- F5 Mg1 Sb1 (space group #14): DFT (r2SCAN) rms displacement at 298 K (Mg, a) 0.087 Å, rms displacement at 298 K (Mg, b) 0.090 Å, rms displacement at 298 K (Mg, c) 0.092 Å, rms displacement at 298 K (Sb, a) 0.091 Å, rms displacement at 298 K (Sb, b) 0.089 Å, rms displacement at 298 K (Sb, c) 0.083 Å
- Pt1 Sb1 Sr1 (space group #187): r2SCAN+rVV10 rms displacement at 298 K (Sr, c) 0.102 Å, rms displacement at 298 K (Sr, perpendicular to c) 0.112 Å, rms displacement at 298 K (Pt, c) 0.115 Å, rms displacement at 298 K (Pt, perpendicular to c) 0.092 Å, rms displacement at 298 K (Sb, c) 0.129 Å, rms displacement at 298 K (Sb, perpendicular to c) 0.085 Å
- SrCa2Bi2 (space group P-3m1): r2SCAN+rVV10 rms displacement at 298 K (Sr, c) 0.117 Å, rms displacement at 298 K (Sr, perpendicular to c) 0.126 Å, rms displacement at 298 K (Ca, c) 0.132 Å, rms displacement at 298 K (Ca, perpendicular to c) 0.117 Å, rms displacement at 298 K (Bi, c) 0.123 Å, rms displacement at 298 K (Bi, perpendicular to c) 0.110 Å
- Ca1 Mg2 Mn1 Se4 (space group #139): DFT (r2SCAN) rms displacement at 298 K (Se, c) 0.091 Å, rms displacement at 298 K (Se, perpendicular to c) 0.097 Å
- YCuMgSe3 (space group P21/m): DFT (r2SCAN) rms displacement at 298 K (Y, a) 0.092 Å, rms displacement at 298 K (Y, b) 0.080 Å, rms displacement at 298 K (Y, c) 0.102 Å, rms displacement at 298 K (Cu, a) 0.132 Å, rms displacement at 298 K (Cu, b) 0.114 Å, rms displacement at 298 K (Cu, c) 0.109 Å
- As2 Mn2 Sr1 (space group #139): DFT (r2SCAN) rms displacement at 298 K (Sr, c) 0.129 Å, rms displacement at 298 K (Sr, perpendicular to c) 0.119 Å, rms displacement at 298 K (Mn, c) 0.110 Å, rms displacement at 298 K (Mn, perpendicular to c) 0.095 Å, rms displacement at 298 K (As, c) 0.096 Å, rms displacement at 298 K (As, perpendicular to c) 0.099 Å
- Fe1 O6 Te1 Y1 (space group #163): r2SCAN+U rms displacement at 298 K (O, c) 0.081 Å, rms displacement at 298 K (O, perpendicular to c) 0.076 Å
- magnesium germanium phosphide (MgGeP₂) (space group #115): DFT (r2SCAN) rms displacement at 298 K (Mg, c) 0.097 Å, rms displacement at 298 K (Mg, perpendicular to c) 0.107 Å, rms displacement at 298 K (Ge, c) 0.089 Å, rms displacement at 298 K (Ge, perpendicular to c) 0.087 Å, rms displacement at 298 K (P, c) 0.087 Å, rms displacement at 298 K (P, perpendicular to c) 0.094 Å
- GaTe (space group R-3m): r2SCAN+rVV10 rms displacement at 298 K (Ga, c) 0.132 Å, rms displacement at 298 K (Ga, perpendicular to c) 0.122 Å, rms displacement at 298 K (Te, c) 0.137 Å, rms displacement at 298 K (Te, perpendicular to c) 0.112 Å
- Ba7CaIr2O12 (space group R32): DFT (r2SCAN) rms displacement at 298 K (O, c) 0.087 Å, rms displacement at 298 K (O, perpendicular to c) 0.094 Å
- Pt1 S1 Se1 (space group #11): r2SCAN+rVV10 rms displacement at 298 K (S, a) 0.105 Å, rms displacement at 298 K (S, b) 0.075 Å, rms displacement at 298 K (S, c) 0.078 Å
- Ca1 F4 Fe1 (space group #15): r2SCAN+U rms displacement at 298 K (F, a) 0.105 Å, rms displacement at 298 K (F, b) 0.109 Å, rms displacement at 298 K (F, c) 0.111 Å